1. the reaction C2H6* → 2 CH3* on Mo(110): r2SCAN+rVV10//rev-vdW-DF2 (remark: the same calculation in rev-vdW-DF2 missed its lab check; only an estimate, as no saddle converged) E_a from the adsorbed reactant 1.10 eV, E_TS relative to the gas-phase reactant 0.78 eV
2. wurtzite GaN with B on 4.17% of the cation sites, (0001) film at 0% biaxial strain, one quasi-random Ga46B2N48 cell, single domain: r2SCAN (remark: not checked against measurements) piezoelectric modulus e33 0.67 C m⁻², piezoelectric modulus e31 -0.38 C m⁻², piezoelectric modulus e15 -0.25 C m⁻², clamped-film piezoelectric coefficient e31,f -0.54 C m⁻²
3. amorphous Al2O3, reaction Al-O + H2O → Al-OH + H-O of one molecule with one Al-O bond, at one 1.72 Å bond picked for a low transition state, with the attacked Al bonded to 4 O, and the leaving O to 3 Al at angles of 127° and 148° to the bond: r2SCAN+rVV10 (remark: this method missed its lab check on reaction energies; a learned potential made the glass; other bonds change too; the search is unsure in glasses with a metal; the attacked bond doesn't fully break; includes a lasting rearrangement of the glass) ΔG_rxn (25 °C, each gas at 1 bar) -0.41 eV, ΔG_rxn (400 °C, each gas at 1 bar) 0.24 eV, ΔG_rxn (900 °C, each gas at 1 bar) 1.07 eV
4. COH/Cu(111): RPBE//rev-vdW-DF2 (remark: the same calculation in rev-vdW-DF2 missed its lab check) formation energy relative to CH4(g), H2O(g) and H2(g) 3.37 eV
5. Σ37 (610)[001] symmetric tilt grain boundary in CsCl-type RuAl: LDA + Landauer transport (remark: the same calculation in r2SCAN missed its lab check on pure metals' clean boundaries; its magnetic state is unsure) area-specific resistance 0.579 fΩ m², average electron reflection coefficient 42.7 %, ballistic Landauer conductance per unit area 0.7375 ×10¹⁵ S/m²
6. elemental silicon (Fd-3m, #227), under a constant hydrostatic tension of 2 GPa, in tension along [111], other stresses relaxed, stress and strain counted from the hydrostatic state: HSE06 on r2SCAN geometries (remark: not checked against measurements) theoretical tensile strength (estimated at the strain of the r2SCAN stress peak) 20.4 GPa
7. P on the Mo site at the (114)[1-10] symmetric tilt grain boundary in C11b MoSi2, substituting for Mo on the boundary plane, one solute atom per 0.81 nm²: r2SCAN (remark: not checked against measurements; the solute relaxes over 1 Å off that site) energy change on moving the solute from a substitutional site in bulk MoSi2 to the segregation site -2.23 eV
8. unsupported (101) slab of rutile TiO2 (space group P42/mnm) containing 6 cation layers, 2×1 cell, with 5 H2O taken up on each face per 50 Å² cell: r2SCAN+rVV10 (remark: not checked against measurements; some molecules are loosely bound and turn easily; sensitive to the arrangement of H) cation layer 1–2 spacing change vs. bulk (layer 1 on the higher-E_vac side) -0.5 %, cation layer 2–3 spacing change vs. bulk (layer 1 on the higher-E_vac side) 0.6 %, cation layer 3–4 spacing change vs. bulk (layer 1 on the higher-E_vac side) -0.7 %, cation layer 4–5 spacing change vs. bulk (layer 1 on the higher-E_vac side) 1.4 %, cation layer 5–6 spacing change vs. bulk (layer 1 on the higher-E_vac side) -1.9 %
9. low-density a-InGaZnO4 (ρ = 5.24 g/cm³), O atom (bonded to 2 In and 2 Zn; 3.51 Å from the defect) at interstitial H (charge -1; as a hydroxyl; nearest metals In at 2.6 Å, Zn at 2.6 Å, Ga at 3.0 Å, Ga at 3.0 Å and Ga at 3.1 Å): r2SCAN (remark: not checked against measurements; a learned potential made the glass; metals trap two of the electrons, and in HSE06 such forms are almost never as stable as charge +1; without the cell's charged background, about 0.2 eV higher per unit of positive charge; with the core hole its sign may differ) initial-state contribution to the O 1s binding energy shift from the average over O atoms in the defect-free film -0.04 eV, initial-state ΔBE(O 1s) vs. the same atom without the defect 0.27 eV
10. the gas-phase reaction Sn(OH)3 → Sn(OH)2 + OH: ωB97M(2)//PBE0-D3(BJ) (remark: not checked against measurements) bond dissociation enthalpy, ΔH_298 174.3 kJ mol⁻¹
11. In-Ga-O in the amorphous phase (In:Ga at. ratio 3:1), O atom (bonded to 2 In and 2 Ga at 1.91 to 2.37 Å), defect-free, quenched sample 3: LAK on r2SCAN geometries (remark: such values missed their lab check; a learned potential made the glass) ¹⁷O quadrupolar coupling constant C_Q 3.15 MHz
12. diamond-cubic germanium, Si interstitial defect, neutral: r2SCAN + T-matrix (remark: not checked against measurements) resonance frequency for phonon scattering 1.4 THz
13. free pair of neutral copper and bismuth atoms, lowest electronic state found, relative to the separate atoms: scalar-relativistic PBE0 (remark: not checked against measurements) energy relative to the separated atoms at R = 0.35 Å 8419.2 eV, energy relative to the separated atoms at R = 0.4 Å 5790.0 eV, energy relative to the separated atoms at R = 0.45 Å 4102.4 eV, energy relative to the separated atoms at R = 0.5 Å 2944.6 eV, energy relative to the separated atoms at R = 0.6 Å 1553.8 eV, energy relative to the separated atoms at R = 0.7 Å 872.1 eV
14. ZrF4 (β polymorph), (100) surface, ligand transfer F* + AlCl(CH3)2 → CH3* + AlFCl(CH3), which hands CH3 to a top Zr atom (originally bonded to 6 F), 1.54 nm² cell: r2SCAN+rVV10 Bader charge on the reacting Zr atom in the transition state 2.77 e, Bader charge on the reacting F atom in the transition state -0.86 e, Bader charge on the reacting Al atom in the transition state 2.45 e, Bader charge on the reacting C atom in the transition state -0.55 e
15. product complex of the gas-phase ligand exchange Ni(acac)2 + AlCl3 → Ni(acac)Cl + Al(acac)Cl2, triplet; acac: acetylacetonate: ωB97X-D3(BJ) Al-O internuclear distance for the bond formed in going from reactants to products 1.81 Å, Al–O Mayer BO (bond made in the reaction) 1.53
16. amorphous 2:1:1 indium-gallium-zinc oxide, O atom (of a hydroxyl; neighbours Ga at 1.98 Å (which has 4 O), Zn at 2.26 Å (5 O), In at 2.28 Å (6 O); H at 1.016 Å; 1.02 Å from the defect) at interstitial H (charge +1; as a hydroxyl; nearest metals Ga at 2.3 Å, Zn at 2.5 Å, In at 2.7 Å, Ga at 2.7 Å and Zn at 2.8 Å): HSE06 on r2SCAN geometries (remark: such values missed their lab check; a learned potential made the glass) ¹⁷O quadrupolar coupling constant C_Q 4.55 MHz, η_Q 0.56
17. the gas-phase ion-pair formation e⁻ + N2H → N2⁺ + H⁻ + e⁻, parent molecule: diazenyl radical: ωB97M-V//ωB97X-D3(BJ) (remark: not checked against measurements; unsure, as CCSD(T) disagrees; the neutral has a lower form) thermodynamic energy threshold E_thr at 0 K 14.90 eV
18. hydroxylated m-HfO2(-111) slab with 2.3 singly coordinated and 2.3 bridge-bonded OH groups per nm² of surface, surface O atom (bonded to 2 Hf, and to Ta of the adsorbate; 0.6 Å below the adsorbate-free surface's top heavy atom) beside intact adsorbed TaCl5, coverage 0.76 per nm²: r2SCAN on r2SCAN+rVV10 geometries (remark: a bond of the surface opens) Q_Bader of O (ground state) -1.20 e, Bader charge on O in the core-hole state, including the charge of the hole -0.76 e
19. nickel (Fm-3m, #225), bound vacancy–chlorine pair, ferromagnetic, Cl next to 12 Ni, including the vacancy's formation, Cl taken from HCl with release of H2: PBEsol on rescaled RPBE geometries (remark: not checked against measurements) solution energy E_sol excluding zero-point energy 3.00 eV, heat of solution with the ZPE correction calculated in RPBE 2.97 eV
20. β-Ga2O3 (C2/m) with Zr on 8.33% of the Ga sites (3.2×10²¹ cm⁻³), periodic array of neutral dopants, site beside 6 O, at the undoped r2SCAN lattice, no spin-orbit coupling: r2SCAN (remark: the same calculation in HSE06 missed its lab check) absorption-edge blueshift of the pristine host in the rigid-band approximation (RBA) at equivalent electron doping 1.910 eV, rigid-band conductivity effective mass of the pure host at the same free-electron density 0.593 m₀, unscreened plasma energy of the undoped host in the rigid-band approximation at the same electron concentration 2.72 eV
21. GaF3(01-12) slab with one more GaF3 unit, reaction GaCl* + F* + SiCl4(g) → GaCl2* + SiFCl3(g) at the added Ga atom (originally bonded to 6 F), 2.01 nm² cell: rev-vdW-DF2//r2SCAN+rVV10 (remark: not checked against measurements) ΔE_uptake of the ligand -0.69 eV
22. Pbca Hf0.5Zr0.5O2 doped with V on 12.5% of cation sites, charge-compensated by vacancies on 3.12% of cation sites, stress-free, one quasi-random Zr14Hf13V4O64 cell: HSE06 on r2SCAN+rVV10 geometries (remark: not checked against measurements) relative energy (polar Pca2_1 phase = 0) 50.1 meV per formula unit
23. F-terminated α-cristobalite SiO2(101) (4.9 F nm⁻²), etch step (*O)3SiF + HF(g) + H2O(g) → (*O)2SiF2 + *OH + H2O(g) (HF breaking the Si-O back bond, with H2O as the proton's relay), 1.63 nm² cell: r2SCAN+rVV10 (remark: this method missed its lab check on barriers; a lower path may exist) forward barrier from the adsorbed state 0.94 eV, TS energy relative to isolated reactants -0.03 eV, E_a,rev (from adsorbed products) 0.58 eV
24. B-substituted Al0.75Sc0.25N in the layered hexagonal phase, kept flat, with B at 8.33% cation-site occupancy, clamped to the wurtzite phase's (0001) plane at +2% biaxial strain, one quasi-random Al32Sc12B4N48 cell: r2SCAN+rVV10 effective coordination number of aluminum 3.9, mean bond length around Al 1.912 Å, effective coordination number of boron 2.9, mean bond length around B 1.537 Å, effective coordination number of scandium 4.5, mean bond length around Sc 2.090 Å
25. Ga2Pd2La (P4/nmm, #129), r2SCAN structure: LAK (remark: a lower, magnetic state may exist) a-axis ρ₀λ figure of merit in the constant-mean-free-path approximation 9.64 ×10⁻¹⁶ Ω m², resistivity–mean free path product for transport along c, constant-λ approximation 36.4 ×10⁻¹⁶ Ω m², product of bulk resistivity and electron mean free path ρ_0λ (constant λ, conductivity averaged over directions) 12.8 ×10⁻¹⁶ Ω m²
26. dissociative (e,2e) reaction of gas-phase CdI2 leading to neutral CdI and the I⁺ ion: B2GP-PLYP-D3(BJ)//ωB97X-D3(BJ) (remark: not checked against measurements) thermodynamic energy threshold E_thr at 0 K 13.12 eV
27. pseudomorphic W film on the bare Ta-terminated θ-TaN(0001) surface: r2SCAN+rVV10 lesser of the two principal misfit strains, relative to the layer's own bcc (110) (positive if stretched) -7.3 %, higher principal in-plane strain of the film from lattice mismatch, relative to its own bcc (110) (tensile > 0) 13.5 %, lattice mismatch strain of the film against fcc (111) at the same volume per atom (positive if the film is stretched) 4.0 %
28. Sc-substituted m-phase HfO2 (P21/c) with a Sc cation fraction of 12.5% and a compensating O-vacancy fraction of 3.12%, clamped to the polar phase's (001) plane at -2% biaxial strain, in its own lowest orientation, one quasi-random Hf28Sc4O62 cell: r2SCAN+rVV10 mean Bader charge on Sc atoms 2.10 e, mean Bader charge on Hf atoms 2.71 e, mean Bader charge on O atoms -1.36 e
29. vapor-phase conversion of TiI4 to Ti(CH3CH(CH3)O)I3 by protonolysis with CH3CH(CH3)OH (byproduct HI): transition-state theory with Eckart tunneling on PBE0-D3(BJ)//ωB97X-D3(BJ) (remark: the same calculation in ωB97M-V missed its lab check on rates) log10 of the bimolecular rate constant in cm³/(molecule·s) at 100 °C (high-pressure limit) -15.8, log10 of the bimolecular rate constant in cm³/(molecule·s) at 200 °C (high-pressure limit) -15.6, log10 of the bimolecular rate constant in cm³/(molecule·s) at 300 °C (high-pressure limit) -15.5, log10 of the bimolecular rate constant in cm³/(molecule·s) at 400 °C (high-pressure limit) -15.3
30. the aqueous cleavage of the Ge-Ge bond of Ge(GeH3)(OH)2-GeH3 (a cluster model of germanium) by HF2⁻, 3 further explicit waters, etchant at 1 mol/L, associative path: r2SCAN-D4/SMD//B3LYP-D4 (remark: this method missed its lab check; a lower path may exist; ωB97M-V's barriers for Ge and SiGe are far above those from measured etch rates) largest free energy barrier at 25 °C measured from the reactants or any preceding minimum 125.0 kJ mol⁻¹, log10 of the reaction rate per bond in 1/s from the Eyring equation at 25 °C with 1 M etchant -9.1
31. the reaction SiFN(CH3)2* → SiN(CH3)2* + F* on Si-terminated IrSi(011) (axes b < a < c): harmonic transition-state theory on RPBE//rev-vdW-DF2 200 °C forward rate constant, log10(k/s⁻¹) 6.7, 300 °C forward rate constant, log10(k/s⁻¹) 8.0, 400 °C forward rate constant, log10(k/s⁻¹) 8.9, lg(k_rev/s⁻¹) at 300 °C, site-normalised, unit coverages 11.1
32. zinc blende Ga0.75Sc0.25N doped with 2.08% Y on the cation sites, stress-free, one quasi-random Ga35Sc12YN48 cell: r2SCAN+rVV10 (remark: the same calculation in HSE06 missed its lab check) calculated E_gap (counting any defect levels) 2.71 eV